Relaxed structures from a DFT study of these cases:
- a Ga dangling bond (backed by three N) with Mg in place of the Ga near the interface of Si3N4 on the polar faces of Al0.25Ga0.75N
- a Ga dangling bond (backed by three N) near the interface of Si3N4 on the polar faces of Al0.25Ga0.75N

They can include metastable forms and reference structures, such as a clean host or a free molecule. Learned potentials proposed many of the starting structures, and made any amorphous part.

A periodic cell (Al20Ga54H20MgN146Si50, charge -1, net moment 1 μB), relaxed in r2SCAN:
291
Lattice="11.4786 0 0 -0.4415 11.4701 0 -0.3003 -0.2072 23.7841" pbc="T T T"
H 7.267 10.323 0.016
N 10.197 1.196 0.474
N 0.042 6.626 0.539
N 9.173 4.403 0.679
N 6.989 1.976 0.777
N 3.83 2.711 0.831
N 0.749 3.517 0.837
N 6.09 5.022 0.765
N 2.124 8.895 0.834
N 10.561 9.678 0.815
N 4.303 11.076 0.775
N 1.634 0.413 0.936
N 3.101 5.802 0.935
N 8.303 7.367 0.914
N 5.242 8.039 0.903
N 7.467 10.421 1.001
Ga 8.74 2.493 1.242
Ga 10.14 7.854 1.329
Al 9.248 10.965 1.311
Ga 6.534 0.276 1.424
Ga 3.357 0.89 1.436
Al 0.404 1.674 1.354
Ga 5.687 3.184 1.396
Ga 10.95 4.867 1.399
Ga 7.835 5.568 1.443
Al 4.762 6.265 1.445
Ga 1.791 7.045 1.371
Al 0.838 10.186 1.409
Ga 2.579 4.094 1.454
Ga 6.986 8.63 1.536
Ga 3.9 9.328 1.492
N 8.789 2.512 3.247
N 9.227 10.935 3.226
N 0.358 1.751 3.268
N 10.964 4.843 3.308
N 10.103 7.84 3.286
N 0.86 10.075 3.317
N 6.524 0.205 3.367
N 3.489 0.953 3.378
N 5.66 3.318 3.351
N 2.575 4.054 3.399
N 7.824 5.544 3.364
N 4.823 6.326 3.364
N 1.735 7.109 3.365
N 6.947 8.611 3.442
N 3.895 9.318 3.415
Ga 1.685 0.443 3.927
Ga 10.097 1.24 3.942
Ga 6.995 2.012 3.934
Al 3.041 5.826 3.926
Ga 10.547 9.648 3.929
Ga 3.901 2.751 3.992
Ga 0.805 3.515 3.968
Ga 9.201 4.283 3.952
Al 6.085 5.053 3.973
Ga -0.034 6.606 3.99
Ga 8.331 7.341 3.974
Al 5.215 8.076 4.01
Al 2.135 8.854 3.994
Ga 7.454 10.433 3.968
Ga 4.341 11.144 4.037
N 2.996 5.842 5.845
N 1.695 0.461 5.893
N 10.095 1.228 5.89
N 6.986 1.957 5.897
N 3.894 2.748 5.929
N 0.774 3.544 5.917
N 9.252 4.298 5.897
N 6.105 5.041 5.853
N -0.032 6.557 5.936
N 8.336 7.36 5.905
N 5.191 8.128 5.884
N 2.162 8.851 5.89
N 10.536 9.651 5.876
N 7.421 10.455 5.915
N 4.366 11.13 5.983
Al 6.546 0.213 6.536
Ga 8.758 2.497 6.52
Ga 5.667 3.257 6.544
Ga 2.57 4.049 6.533
Al 10.982 4.8 6.525
Ga 7.873 5.557 6.498
Ga 4.772 6.319 6.519
Al 1.72 7.094 6.494
Ga 10.113 7.873 6.534
Ga 6.975 8.643 6.505
Al 3.892 9.364 6.524
Ga 9.211 10.916 6.545
Ga 3.452 0.966 6.589
Ga 0.384 1.737 6.566
Ga 0.832 10.146 6.557
N 6.54 0.217 8.428
N 10.99 4.792 8.416
N 7.83 5.556 8.426
N 1.723 7.096 8.378
N 6.946 8.625 8.442
N 3.921 9.321 8.402
N 3.421 1.006 8.546
N 0.413 1.704 8.525
N 8.752 2.503 8.456
N 5.633 3.286 8.491
N 2.61 4.008 8.484
N 4.826 6.315 8.468
N 10.106 7.911 8.47
N 0.846 10.191 8.519
N 9.214 10.915 8.489
Ga 9.198 4.311 9.035
Ga -0.039 6.603 9.032
Ga 8.315 7.361 9.02
Al 5.222 8.089 9.031
Ga 10.085 1.237 9.117
Ga 6.972 1.995 9.114
Al 3.902 2.769 9.147
Ga 0.843 3.517 9.141
Al 6.109 5.036 9.054
Ga 3.02 5.816 9.098
Ga 2.156 8.858 9.115
Ga 7.428 10.41 9.086
Ga 4.313 11.125 9.088
Al 1.709 0.455 9.202
Ga 10.56 9.694 9.196
N 6.145 5.029 10.931
N 8.348 7.384 10.925
N 5.222 8.073 10.911
N 3.921 2.842 11.019
N 9.193 4.314 10.955
N 2.96 5.862 11.037
N -0.018 6.642 10.953
N 7.448 10.404 11.036
N 4.313 10.991 10.989
N 1.615 0.444 11.092
N 10.049 1.3 11.055
N 7.029 1.977 11.079
N 0.814 3.499 11.132
N 2.181 8.809 11.078
N 10.549 9.74 11.207
Ga 10.969 4.864 11.529
Ga 6.462 0.141 11.593
Al 0.339 1.701 11.649
Al 8.77 2.579 11.585
Ga 7.86 5.627 11.583
Ga 4.787 6.275 11.555
Ga 10.097 7.899 11.607
Ga 6.985 8.6 11.565
Al 3.946 9.264 11.593
Mg 3.495 0.967 11.724
Ga 5.673 3.267 11.665
Al 1.67 7.081 11.678
Ga 2.617 4.067 11.781
Ga 0.939 10.135 11.843
Ga 9.132 11.024 11.754
H 0.204 1.54 13.234
N 8.944 2.946 13.389
N 5.631 11.32 13.415
N 10.798 5.201 13.458
N 8.079 5.775 13.499
N 4.971 6.164 13.454
N 9.995 7.819 13.504
N 6.987 8.292 13.457
N 1.395 7.163 13.553
N 4.057 8.715 13.558
N 5.626 3.318 13.668
N 2.954 4.28 13.665
N 9.009 -0.011 13.803
N 1.585 9.845 13.815
H 6.588 3.531 13.94
H -0.012 4.534 13.875
Si 9.147 4.565 13.934
H 4.265 9.665 13.912
Si 8.396 7.417 14.009
Si 5.482 7.651 14.042
Si -0.209 6.842 14.118
Si 4.574 4.686 14.192
H 0.434 2.65 14.288
Si 2.394 8.355 14.311
H 9.312 10.967 14.346
Si 5.478 1.243 14.368
Si 6.936 11.152 14.482
Si 8.792 1.711 14.553
N 0.549 3.375 15.012
N 7.193 1.363 15.071
Si 2.18 3.882 15.119
Si 0.897 10.6 15.113
N 1.517 0.801 15.383
N 10.67 10.634 15.537
N 9.198 4.322 15.604
N 3.369 2.712 15.714
N 8.466 7.85 15.721
N 4.623 0.381 15.817
N 10.064 1.825 15.767
N 5.689 7.652 15.76
N 6.597 10.17 15.82
N 4.701 4.832 15.941
N -0.38 6.785 15.875
Si 10.605 3.443 16.022
N 2.811 8.047 16.009
Si -0.12 0.802 16.125
Si 3.023 1.15 16.16
H 9.052 5.12 16.206
N 1.948 5.235 16.257
Si 7.037 8.58 16.304
Si 4.546 3.331 16.819
Si 9.809 7.579 16.752
Si 4.371 7.909 16.755
N 1.289 10.022 16.762
Si 5.255 10.831 16.799
H 6.391 2.011 16.881
Si 0.498 5.736 17.005
Si 3.445 5.375 17.053
Si -0.364 10.195 17.156
N 4.256 9.534 17.434
N 11.062 4.195 17.469
Si 2.514 9.153 17.455
N 5.701 2.343 17.564
H 6.806 6.04 17.698
N 2.578 1.341 17.805
N 10.307 8.909 17.801
N -0.158 0.311 17.861
N 9.397 6.429 17.946
N 6.863 0.106 18.044
N 4.049 6.683 17.958
N 7.093 8.748 18.022
N 3.507 3.986 18.055
H 2.001 0.615 18.202
N 0.604 6.73 18.448
H 8.755 2.124 18.475
Si 7.927 5.986 18.65
Si 7.376 10.344 18.742
Si 2.667 2.726 18.79
Si 10.056 3.875 18.906
Si 5.927 1.268 18.998
N 9.63 2.194 18.99
N 8.35 4.421 19.195
Si 10.565 6.5 19.227
N 2.1 8.836 19.198
Si 10.355 0.675 19.278
N 8.979 10.657 19.375
Si 10.114 9.286 19.502
Si 6.499 8.112 19.579
Si 4.269 6.268 19.675
N 4.978 -0.063 19.813
N 1.286 3.02 19.82
Si 1.603 7.256 19.796
N 10.92 4.966 19.937
N 3.787 2.305 20
N 5.423 4.899 20.024
N 2.561 5.847 20.135
N 7.498 6.85 20.11
N 4.892 7.911 20.135
N 6.389 2.473 20.224
N 9.902 7.76 20.177
N 6.636 9.742 20.18
Si 7.104 4.039 20.291
N 2.138 0.308 20.375
Si 1.716 10.053 20.44
Si 1.118 4.643 20.468
N -0.029 9.878 20.466
Si 4.887 3.365 20.61
Si 3.771 0.74 20.651
Si 4.781 9.732 20.656
Si 1.124 1.59 20.907
N 10.984 0.929 21
H -0.389 10.695 20.976
Si 8.695 7.365 21.325
N 0.706 7.36 21.422
H 0.166 8.225 21.38
N 3.139 9.868 21.534
Si 7.26 10.085 21.775
N 8.366 0.275 22.018
N 7.347 4.311 22.034
N 0.77 4.821 22.185
N 9.545 6.022 22.221
N 8.208 8.739 22.18
N 4.07 0.935 22.332
N 4.509 3.642 22.27
N 5.53 10.142 22.265
H 7.563 0.817 22.36
Si 9.806 1.25 22.373
N 1.665 2.291 22.395
N 10.105 3.03 22.38
H 5.473 6.136 22.394
Si -0.163 6.235 22.503
Si 8.956 4.398 22.688
Si 5.765 4.745 22.795
Si 4.049 10.822 22.81
Si 3.421 2.407 22.895
Si 0.368 3.343 22.898
H 1.9 8.668 23.597
H 10.206 9.447 23.574
H 7.946 7.319 23.687
H 4.971 7.892 23.666

A periodic cell (Al20Ga54H20MgN146Si50), relaxed in r2SCAN:
291
Lattice="11.4786 0 0 -0.4415 11.4701 0 -0.3003 -0.2072 23.7841" pbc="T T T"
H 7.254 10.321 0.013
N 10.195 1.202 0.468
N 0.04 6.632 0.536
N 9.172 4.409 0.676
N 6.986 1.98 0.776
N 3.83 2.715 0.833
N 0.748 3.521 0.835
N 6.087 5.026 0.767
N 2.122 8.898 0.833
N 10.559 9.68 0.811
N 4.301 11.08 0.773
N 1.633 0.416 0.934
N 3.098 5.803 0.936
N 8.3 7.37 0.911
N 5.238 8.041 0.902
N 7.462 10.423 0.996
Ga 8.737 2.497 1.237
Al 0.402 1.677 1.35
Ga 10.136 7.857 1.324
Al 9.244 10.967 1.302
Ga 6.532 0.279 1.422
Ga 3.354 0.893 1.434
Ga 5.685 3.187 1.397
Ga 10.949 4.872 1.396
Ga 7.833 5.572 1.442
Al 4.759 6.268 1.446
Ga 1.789 7.047 1.369
Al 0.836 10.188 1.405
Ga 2.577 4.096 1.455
Ga 6.983 8.632 1.533
Ga 3.898 9.331 1.49
N 8.785 2.512 3.244
N 9.221 10.934 3.219
N 0.354 1.75 3.265
N 10.96 4.842 3.305
N 10.098 7.838 3.282
N 0.856 10.074 3.316
N 6.52 0.203 3.367
N 3.485 0.95 3.379
N 5.655 3.316 3.353
N 2.573 4.051 3.401
N 7.82 5.543 3.363
N 4.819 6.324 3.365
N 1.732 7.107 3.363
N 6.943 8.609 3.441
N 3.893 9.318 3.414
Ga 1.681 0.442 3.921
Ga 10.092 1.237 3.933
Ga 6.992 2.01 3.928
Ga 9.197 4.282 3.946
Al 3.037 5.824 3.921
Ga 10.54 9.646 3.92
Ga 3.897 2.747 3.991
Ga 0.8 3.514 3.961
Al 6.082 5.051 3.969
Ga -0.038 6.605 3.984
Ga 8.327 7.339 3.97
Al 5.212 8.074 4.006
Al 2.132 8.851 3.988
Ga 7.45 10.43 3.961
Ga 4.337 11.141 4.034
N 2.993 5.835 5.844
N 1.691 0.455 5.894
N 10.088 1.22 5.884
N 6.981 1.951 5.896
N 3.888 2.738 5.934
N 0.769 3.539 5.913
N 9.247 4.293 5.894
N 6.101 5.034 5.853
N -0.037 6.551 5.933
N 8.329 7.353 5.904
N 5.188 8.12 5.884
N 2.158 8.842 5.886
N 10.527 9.644 5.869
N 7.416 10.448 5.912
N 4.361 11.123 5.987
Al 6.543 0.206 6.526
Ga 0.375 1.733 6.548
Ga 8.755 2.493 6.507
Ga 5.663 3.251 6.534
Ga 2.563 4.043 6.524
Al 10.977 4.795 6.517
Ga 7.867 5.55 6.491
Ga 4.769 6.31 6.512
Al 1.715 7.086 6.485
Ga 10.107 7.866 6.523
Ga 6.971 8.637 6.499
Al 3.887 9.354 6.515
Ga 0.824 10.134 6.538
Ga 9.204 10.909 6.537
Ga 3.447 0.955 6.588
N 6.538 0.207 8.425
N 8.748 2.496 8.448
N 10.985 4.782 8.412
N 7.822 5.544 8.426
N 1.719 7.083 8.373
N 6.94 8.617 8.444
N 3.916 9.304 8.399
N 0.399 1.698 8.511
N 5.626 3.275 8.49
N 2.603 3.998 8.483
N 4.822 6.298 8.469
N 10.098 7.897 8.463
N 0.834 10.171 8.502
N 9.205 10.905 8.488
N 3.415 0.986 8.57
Ga 9.194 4.303 9.025
Al 6.105 5.022 9.049
Ga -0.045 6.593 9.02
Ga 8.309 7.349 9.008
Al 5.219 8.07 9.022
Ga 10.076 1.229 9.104
Ga 6.974 1.988 9.088
Al 3.895 2.765 9.126
Ga 0.834 3.507 9.129
Ga 3.014 5.807 9.089
Ga 2.146 8.846 9.1
Ga 7.421 10.4 9.085
Ga 4.326 11.096 9.07
Al 1.673 0.434 9.163
Ga 10.55 9.677 9.18
N 9.19 4.306 10.95
N 6.14 4.996 10.943
N -0.023 6.632 10.944
N 8.339 7.369 10.917
N 5.218 8.042 10.906
N 10.039 1.291 11.047
N 3.912 2.821 11.024
N 2.957 5.847 11.037
N 4.338 10.954 10.993
N 1.569 0.415 11.057
N 7.032 1.976 11.061
N 0.811 3.486 11.129
N 2.174 8.797 11.066
N 7.431 10.401 11.053
N 10.538 9.723 11.195
Mg 3.452 0.914 11.48
Ga 10.965 4.856 11.52
Ga 6.463 0.161 11.594
Al 0.325 1.691 11.639
Al 8.773 2.575 11.576
Ga 5.67 3.231 11.617
Ga 7.862 5.615 11.58
Ga 4.783 6.25 11.552
Ga 10.089 7.883 11.595
Ga 6.979 8.584 11.551
Al 3.938 9.228 11.578
Al 1.662 7.07 11.668
Ga 9.133 11.011 11.732
Ga 2.603 4.061 11.776
Ga 0.923 10.111 11.832
H 0.2 1.529 13.228
N 6.069 0.124 13.446
N 8.942 2.943 13.385
N 10.794 5.201 13.449
N 6.98 8.285 13.445
N 8.074 5.768 13.5
N 5.014 6.107 13.453
N 1.392 7.157 13.544
N 9.99 7.815 13.492
N 4.065 8.684 13.545
N 2.961 4.274 13.66
N 9.013 -0.003 13.798
N 5.592 3.154 13.77
N 1.6 9.844 13.801
H 6.569 3.436 13.934
H -0.011 4.537 13.864
Si 9.151 4.565 13.933
H 4.262 9.622 13.931
Si 8.395 7.416 14.002
Si 5.492 7.617 14.037
Si -0.214 6.843 14.111
Si 4.558 4.667 14.222
H 0.452 2.663 14.288
Si 2.389 8.346 14.305
H 9.306 10.957 14.345
Si 6.95 11.198 14.484
Si 5.719 1.428 14.552
Si 8.883 1.718 14.564
N 0.563 3.397 15.003
Si 2.179 3.914 15.121
Si 0.914 10.604 15.099
N 7.329 1.395 15.21
N 1.56 0.807 15.363
N 10.688 10.66 15.519
N 9.21 4.318 15.603
N 3.382 2.752 15.71
N 8.464 7.865 15.71
N 4.689 0.51 15.789
N 10.128 1.841 15.764
N 5.691 7.66 15.751
N 6.579 10.184 15.778
N -0.384 6.798 15.866
Si 10.63 3.466 16.027
N 4.708 4.857 15.954
N 2.811 8.05 16
Si -0.071 0.815 16.128
Si 3.04 1.194 16.155
H 9.049 5.113 16.207
N 1.95 5.266 16.246
Si 7.036 8.596 16.29
Si 9.805 7.59 16.745
Si 4.373 7.937 16.743
N 1.29 10.025 16.745
Si 5.273 10.873 16.785
Si 4.544 3.369 16.851
H 6.464 2.123 16.969
Si 0.499 5.763 17.004
Si 3.438 5.412 17.058
Si -0.362 10.203 17.141
N 4.243 9.587 17.378
N 11.081 4.218 17.469
Si 2.51 9.166 17.45
N 5.708 2.402 17.6
H 6.813 6.05 17.688
N 2.592 1.366 17.793
N 10.3 8.924 17.785
N -0.134 0.32 17.854
N 9.4 6.44 17.939
N 6.853 0.133 18.034
N 4.052 6.718 17.956
N 7.082 8.78 18.003
N 3.486 4.02 18.058
H 2.035 0.627 18.197
N 0.607 6.756 18.441
H 8.758 2.142 18.483
Si 7.929 5.996 18.646
Si 7.374 10.371 18.735
Si 2.67 2.746 18.798
Si 10.064 3.893 18.906
Si 5.917 1.288 19.019
N 9.649 2.211 18.969
N 8.356 4.433 19.196
Si 10.568 6.519 19.224
N 2.109 8.855 19.188
Si 10.369 0.691 19.269
N 8.982 10.68 19.353
Si 10.113 9.303 19.49
Si 6.503 8.134 19.569
Si 4.275 6.287 19.677
N 4.979 -0.055 19.81
N 1.297 3.035 19.826
Si 1.605 7.275 19.795
N 10.93 4.985 19.932
N 3.816 2.31 19.977
N 5.425 4.911 20.018
N 2.565 5.869 20.131
N 7.5 6.87 20.097
N 4.896 7.933 20.126
N 6.403 2.484 20.242
N 9.901 7.779 20.167
N 6.643 9.762 20.172
Si 7.112 4.053 20.296
N 2.142 0.327 20.362
N -0.026 9.895 20.447
Si 1.719 10.071 20.432
Si 1.124 4.662 20.472
Si 4.896 3.379 20.616
Si 3.774 0.75 20.651
Si 4.783 9.743 20.658
Si 1.126 1.602 20.909
N 10.987 0.942 20.992
H -0.388 10.707 20.965
Si 8.696 7.381 21.32
N 0.704 7.375 21.416
H 0.162 8.239 21.374
N 3.138 9.884 21.528
Si 7.262 10.101 21.771
N 8.366 0.29 22.008
N 7.347 4.332 22.035
N 0.774 4.834 22.184
N 9.546 6.036 22.213
N 8.209 8.754 22.173
H 7.562 0.835 22.342
N 4.072 0.948 22.329
N 4.505 3.655 22.27
N 5.531 10.155 22.26
Si 9.805 1.262 22.37
N 1.667 2.301 22.395
N 10.107 3.042 22.374
H 5.469 6.147 22.396
Si -0.163 6.247 22.501
Si 8.957 4.411 22.687
Si 5.762 4.756 22.799
Si 4.048 10.833 22.809
Si 3.421 2.417 22.898
Si 0.369 3.354 22.897
H 1.897 8.671 23.596
H 10.208 9.449 23.57
H 7.942 7.317 23.684
H 4.966 7.891 23.665

A periodic cell (Al20Ga54H20MgN146Si50, charge +2), relaxed in r2SCAN:
291
Lattice="11.4786 0 0 -0.4415 11.4701 0 -0.3003 -0.2072 23.7841" pbc="T T T"
H 7.242 10.316 0.015
N 10.193 1.203 0.465
N 0.036 6.635 0.537
N 9.169 4.41 0.677
N 6.982 1.982 0.788
N 3.827 2.718 0.836
N 0.742 3.524 0.838
N 6.082 5.028 0.766
N 2.12 8.901 0.83
N 10.556 9.683 0.808
N 4.296 11.084 0.776
N 8.294 7.37 0.912
N 5.234 8.044 0.9
N 1.632 0.425 0.962
N 3.087 5.802 0.97
N 7.457 10.423 0.996
Ga 8.737 2.501 1.245
Ga 10.126 7.862 1.331
Al 9.239 10.966 1.305
Ga 6.531 0.274 1.433
Ga 3.368 0.898 1.449
Al 0.384 1.69 1.36
Ga 5.681 3.194 1.407
Ga 10.941 4.876 1.405
Ga 7.831 5.574 1.449
Ga 1.769 7.063 1.382
Al 0.828 10.178 1.411
Ga 2.564 4.078 1.467
Al 4.772 6.276 1.452
Ga 6.98 8.632 1.54
Ga 3.897 9.332 1.496
N 8.782 2.512 3.244
N 9.218 10.934 3.219
N 0.353 1.75 3.268
N 10.957 4.842 3.309
N 10.095 7.84 3.284
N 0.854 10.079 3.314
N 6.518 0.205 3.371
N 3.48 0.952 3.385
N 5.653 3.316 3.357
N 2.571 4.056 3.404
N 7.816 5.543 3.365
N 4.811 6.324 3.364
N 1.73 7.107 3.363
N 6.939 8.609 3.443
N 3.89 9.32 3.416
Ga 1.677 0.443 3.937
Ga 10.086 1.234 3.938
Ga 6.991 2.009 3.938
Al 3.035 5.826 3.938
Ga 10.535 9.647 3.925
Ga 3.896 2.748 4
Ga 0.794 3.516 3.969
Ga 9.193 4.283 3.952
Al 6.08 5.052 3.975
Ga -0.044 6.606 3.991
Ga 8.324 7.34 3.976
Al 5.209 8.077 4.012
Al 2.131 8.856 3.993
Ga 7.448 10.429 3.967
Ga 4.336 11.141 4.042
N 1.689 0.455 5.901
N 10.086 1.221 5.885
N 6.979 1.952 5.901
N 3.884 2.739 5.94
N 0.768 3.539 5.916
N 9.244 4.293 5.897
N 6.096 5.035 5.857
N 2.99 5.835 5.851
N -0.038 6.552 5.936
N 8.326 7.353 5.908
N 5.184 8.119 5.888
N 2.155 8.842 5.889
N 10.525 9.645 5.871
N 7.414 10.448 5.914
N 4.357 11.124 5.991
Al 6.541 0.206 6.529
Ga 8.753 2.493 6.511
Ga 5.661 3.252 6.539
Ga 2.56 4.044 6.531
Al 10.973 4.796 6.52
Ga 7.866 5.55 6.494
Ga 4.767 6.311 6.519
Al 1.712 7.087 6.492
Ga 10.104 7.867 6.525
Ga 6.969 8.637 6.502
Al 3.884 9.353 6.519
Ga 0.82 10.133 6.542
Ga 9.202 10.909 6.539
Ga 3.445 0.954 6.595
Ga 0.371 1.733 6.553
N 6.537 0.206 8.428
N 10.983 4.782 8.416
N 7.82 5.544 8.43
N 1.717 7.082 8.38
N 6.938 8.616 8.447
N 3.914 9.303 8.403
N 0.397 1.699 8.515
N 8.747 2.496 8.452
N 5.624 3.274 8.496
N 2.601 3.999 8.49
N 4.819 6.298 8.476
N 10.096 7.896 8.466
N 0.832 10.17 8.506
N 9.204 10.906 8.491
N 3.413 0.986 8.578
Ga 9.192 4.302 9.024
Al 6.104 5.022 9.046
Ga -0.048 6.593 9.02
Ga 8.307 7.349 9.006
Al 5.218 8.071 9.022
Ga 10.074 1.229 9.105
Ga 6.974 1.986 9.085
Al 3.893 2.764 9.125
Ga 0.83 3.506 9.128
Ga 3.013 5.807 9.089
Ga 2.144 8.846 9.098
Ga 7.421 10.399 9.082
Ga 4.326 11.094 9.069
Al 1.668 0.434 9.163
Ga 10.547 9.676 9.175
N 6.141 4.996 10.948
N -0.024 6.631 10.948
N 8.337 7.369 10.92
N 5.218 8.039 10.912
N 3.911 2.82 11.033
N 9.189 4.305 10.953
N 2.961 5.845 11.05
N 4.339 10.95 10.995
N 1.564 0.416 11.06
N 10.04 1.293 11.052
N 7.032 1.972 11.063
N 0.813 3.488 11.136
N 2.171 8.794 11.071
N 7.433 10.4 11.053
N 10.536 9.72 11.197
Mg 3.451 0.907 11.463
Ga 10.962 4.856 11.514
Ga 4.788 6.249 11.545
Ga 6.978 8.586 11.546
Ga 6.465 0.157 11.587
Al 0.324 1.692 11.643
Al 8.772 2.573 11.576
Ga 5.674 3.227 11.598
Ga 7.865 5.615 11.569
Ga 10.087 7.882 11.585
Al 3.936 9.227 11.572
Al 1.659 7.069 11.662
Ga 9.135 11.011 11.723
Ga 2.603 4.057 11.759
Ga 0.917 10.111 11.816
H 0.206 1.552 13.238
N 6.08 0.118 13.446
N 8.93 2.944 13.39
N 10.785 5.201 13.45
N 6.974 8.291 13.449
N 8.067 5.774 13.502
N 5.023 6.101 13.461
N 9.984 7.802 13.489
N 4.06 8.676 13.55
N 1.397 7.138 13.553
N 2.983 4.285 13.685
N 9.021 -0.004 13.799
N 5.598 3.147 13.791
N 1.587 9.825 13.806
H 6.583 3.418 13.929
H -0.024 4.533 13.857
Si 9.146 4.563 13.936
H 4.256 9.617 13.93
Si 8.386 7.424 14.008
Si 5.491 7.628 14.043
Si -0.219 6.832 14.115
Si 4.6 4.659 14.245
H 0.457 2.679 14.291
Si 2.388 8.341 14.305
H 9.316 10.956 14.341
Si 5.741 1.423 14.542
Si 6.962 11.19 14.48
Si 8.888 1.713 14.562
N 0.56 3.414 15.009
Si 2.159 3.946 15.149
Si 0.908 10.597 15.1
N 7.337 1.386 15.216
N 1.562 0.804 15.358
N 10.685 10.662 15.522
N 9.205 4.328 15.608
N 3.353 2.783 15.725
N 8.464 7.87 15.714
N 4.69 0.535 15.78
N 10.131 1.849 15.765
N 5.691 7.659 15.757
N 6.575 10.183 15.779
N -0.383 6.803 15.871
Si 10.622 3.473 16.034
N 4.726 4.861 15.972
N 2.814 8.047 16.007
Si -0.074 0.818 16.126
Si 3.039 1.198 16.14
H 9.042 5.126 16.208
N 1.956 5.289 16.266
Si 7.034 8.598 16.295
Si 9.803 7.595 16.75
N 1.285 10.024 16.747
Si 4.378 7.941 16.751
Si 5.278 10.887 16.779
Si 4.554 3.377 16.861
H 6.471 2.127 16.979
Si 0.49 5.773 17.016
Si 3.449 5.424 17.073
Si -0.366 10.208 17.145
N 4.232 9.601 17.362
N 11.081 4.225 17.476
Si 2.502 9.171 17.459
N 5.7 2.389 17.601
H 6.815 6.05 17.692
N 2.589 1.374 17.782
N 10.297 8.928 17.791
N -0.127 0.326 17.857
N 9.403 6.447 17.95
N 6.845 0.134 18.036
N 4.06 6.728 17.967
N 7.075 8.783 18.008
H 1.97 0.66 18.142
N 3.489 4.022 18.061
H 8.756 2.149 18.493
N 0.606 6.762 18.453
Si 7.931 5.998 18.649
Si 7.371 10.375 18.739
Si 2.672 2.742 18.803
Si 10.065 3.896 18.912
Si 5.906 1.282 19.029
N 9.652 2.216 18.971
N 8.362 4.438 19.204
Si 10.569 6.526 19.236
N 2.113 8.857 19.191
Si 10.369 0.697 19.271
N 8.98 10.687 19.35
Si 10.108 9.314 19.491
Si 6.506 8.142 19.576
Si 4.281 6.295 19.691
N 4.979 -0.064 19.815
N 1.311 3.038 19.838
Si 1.609 7.279 19.803
N 10.944 4.989 19.936
N 3.838 2.299 19.957
N 5.428 4.913 20.015
N 2.57 5.872 20.136
N 7.506 6.877 20.101
N 4.9 7.937 20.135
N 6.407 2.487 20.235
N 9.895 7.788 20.176
N 6.645 9.767 20.178
Si 7.119 4.055 20.302
N 2.141 0.331 20.354
N -0.028 9.896 20.449
Si 1.717 10.075 20.434
Si 1.139 4.665 20.482
Si 4.897 3.381 20.616
Si 3.773 0.745 20.653
Si 4.783 9.742 20.668
Si 1.123 1.599 20.914
N 10.985 0.942 20.994
H -0.393 10.704 20.973
Si 8.693 7.384 21.336
N 0.694 7.375 21.411
H 0.164 8.247 21.381
N 3.133 9.887 21.531
Si 7.261 10.108 21.779
N 8.361 0.298 22.007
N 7.344 4.332 22.037
N 0.78 4.836 22.192
N 9.548 6.034 22.211
N 8.206 8.759 22.18
H 7.556 0.843 22.339
N 4.07 0.95 22.329
N 4.497 3.656 22.266
N 5.528 10.158 22.264
Si 9.802 1.264 22.375
N 1.661 2.292 22.404
N 10.107 3.045 22.371
H 5.461 6.145 22.392
Si -0.166 6.247 22.51
Si 8.954 4.41 22.693
Si 5.76 4.758 22.802
Si 4.046 10.835 22.816
Si 3.42 2.417 22.903
Si 0.362 3.354 22.901
H 1.897 8.67 23.593
H 10.2 9.448 23.568
H 7.933 7.317 23.686
H 4.965 7.898 23.663
